Simulation summary

| Formula | Symmetry | System | Theory | Remark | Substitution energy [eV] |
|---|---|---|---|---|---|
| NiAs-type AlAs | P63/mmc | lead on the aluminum site (Pb_Al), 1/18 substitution | SCAN | doubtful: it includes the strain energy of another functional's geometry | 1.99 |
| KScIn2Br6 | R3 | Cd substituting for In (site 2 of 2), 1 in 6 | GGA-PBEsol | - | 0.92 |
| Cu2ZnGeTe4 | I-4 | Mn substituting for Zn, 1 in 4 | BEEF-vdW | doubtful: it includes the strain energy of another functional's geometry | 0.48 |
| Cu3N | Pm-3m | Ga substituting for Cu, 1 in 24 | PET-OMAD-S (machine-learned potential) | - | 0.00 |
| TlInTiF6 | Cm | Cl substituting for F (site 3 of 4), 1 in 24 | r²SCAN | doubtful: the cell isn't fully relaxed | 2.25 |
| Cu4RbSe3 | P4/mmm | cadmium on the copper site (Cd_Cu), 1/16 substitution | vdW-DF3-opt2 | doubtful: it includes the strain energy of another functional's geometry | -0.27 |
| YSb4Te7 | P-3m1 | niobium on the antimony site (Nb_Sb) (6-fold site), 1/12 substitution | r2SCAN+D3(BJ) | doubtful: it includes the strain energy of another functional's geometry | 0.25 |
| MnP-type PtSi | - | scandium on the platinum site (Sc_Pt), 1/16 substitution | HSE | - | 0.88 |